DFT results

## SrIr2As2 (strontium iridium arsenide) [I4/mmm], same cell size and shape as SrNi2As2
WC results
density of states N(E) averaged over approximately EF ± 0.2 eV: 0.527 states/eV per atom

## Rb2WOCl5 [I4mm], [001] axis strained uniaxially by +0.75%
HSE06 results
density of states N(E) averaged over approximately EF ± 0.2 eV: 0.427 states/eV per atom

## CoNiAl5 [Cm]
PBEsol results
density of states N(E) averaged over approximately EF ± 0.2 eV: 0.521 states/eV per atom
Hill shear modulus: 39.24 GPa
modulus of elasticity (Hill average): 105.8 GPa
polycrystalline Poisson's ratio ν (Hill average): 0.347
longitudinal wave speed cL in a polycrystal: 6.173 km s⁻¹
transverse sound velocity vt of the polycrystalline aggregate: 2.984 km s⁻¹

## Pb2ZrNbO6 [R3m]
PBEsol results
density of states N(E) averaged over approximately EF ± 0.2 eV: 0.397 states/eV per atom

## ScSbS [P4/nmm]
vdW-DF-cx results
density of states N(E) averaged over approximately EF ± 0.2 eV: 0.378 states/eV per atom

## La-Pt-Al compound LaPt4Al3 [R-3m], +2.25% (11-20) biaxial strain
r2SCAN+SOC results
density of states N(E) averaged over approximately EF ± 0.2 eV: 0.254 states/eV per atom

## Ni-Au-Sn compound NiAuSn [I4/mmm], [100] axis strained uniaxially by -0.75%
HISS+SOC results
density of states N(E) averaged over approximately EF ± 0.2 eV: 0.400 states/eV per atom

## Mo-Cu-Al compound Mo4CuAl3 [P3m1], same cell size and shape as Ti4CuAl3
PBEsol results
density of states N(E) averaged over approximately EF ± 0.2 eV: 0.868 states/eV per atom

## WNb2Si2 (tungsten niobium silicide) [P4/mbm]
PBEsol results
density of states N(E) averaged over approximately EF ± 0.2 eV: 0.560 states/eV per atom
Hill shear modulus: 132.0 GPa
modulus of elasticity (Hill average): 331.8 GPa
C11: 412.5 GPa
C12: 153.7 GPa
C13: 154.7 GPa

## HfPdNi2Ge2 [P4mm], +2% biaxial strain in the (001) plane
HSE06 results
density of states N(E) averaged over approximately EF ± 0.2 eV: 0.624 states/eV per atom

## Mo-Al-Cu compound MoAl3Cu2 [P4/mmm]
HSE06 results
remark: doubtful
density of states N(E) averaged over approximately EF ± 0.2 eV: 0.438 states/eV per atom

## LaInGe (lanthanum indium germanide) [C2/m]
optB86b-vdW results
density of states N(E) averaged over approximately EF ± 0.2 eV: 0.521 states/eV per atom

## TaZn2Sb [I-4m2]
HSE06 results
density of states N(E) averaged over approximately EF ± 0.2 eV: 0.105 states/eV per atom

## Sr2RuZnO6 (strontium ruthenium zinc oxide) [C2/m]
PBEsol+SOC results
density of states N(E) averaged over approximately EF ± 0.2 eV: 0.433 states/eV per atom
maximum site-projected spin moment: 1.225 μB
magnitude of the largest atomic orbital magnetic moment: 0.065 μB

## Ni-In compound Ni2In3 [P-3m1]
HSE06 results
density of states N(E) averaged over approximately EF ± 0.2 eV: 0.250 states/eV per atom

## NbTi3C4 (niobium titanium carbide) [Cmmm]
PBEsol results
density of states N(E) averaged over approximately EF ± 0.2 eV: 0.254 states/eV per atom

## Sc-Hf-Ir compound Sc2HfIr2 [P-3m1]
BLYP results
density of states N(E) averaged over approximately EF ± 0.2 eV: 0.618 states/eV per atom

## W-Mo compound W5Mo [P-3m1], same cell size and shape as Ta5Mo
HSEsol+SOC results
density of states N(E) averaged over approximately EF ± 0.2 eV: 0.299 states/eV per atom

## Co-Cu compound CoCu5 [P4/mmm], [001] axis strained uniaxially by +2.25%
PBEsol results
density of states N(E) averaged over approximately EF ± 0.2 eV: 0.585 states/eV per atom
spin polarisation in the vicinity of the Fermi level: -48.15 %
maximum site-projected spin moment: 1.634 μB
elastic strain energy: 2.029 meV atom⁻¹
σ_uniaxial (tensile > 0): 2.568 GPa

## Y-Ir-Li compound Y2Ir2Li [Immm]
N12 results
density of states N(E) averaged over approximately EF ± 0.2 eV: 0.438 states/eV per atom

## 2H-TaS2 [P63/mmc], -1.5% uniaxial strain along [11-20]
HSE06+D3(BJ) results
density of states N(E) averaged over approximately EF ± 0.2 eV: 0.588 states/eV per atom
elastic strain energy: 2.580 meV atom⁻¹
σ_uniaxial (tensile > 0): -3.170 GPa

## SrPbP (strontium lead phosphide) [P4/nmm]
r2SCAN+SOC results
density of states N(E) averaged over approximately EF ± 0.2 eV: 0.291 states/eV per atom

## Hf2GaC [R-3m], +1.5% uniaxial strain along [11-20], other dimensions held
r2SCAN results
density of states N(E) averaged over approximately EF ± 0.2 eV: 0.262 states/eV per atom
mean carrier speed at the Fermi energy: 6.888 10⁵ m/s
elastic strain energy: 3.453 meV atom⁻¹
σ_uniaxial (tensile > 0): 4.514 GPa

## TaNbC (tantalum niobium carbide) [Fmmm]
HISS+SOC results
density of states N(E) averaged over approximately EF ± 0.2 eV: 0.312 states/eV per atom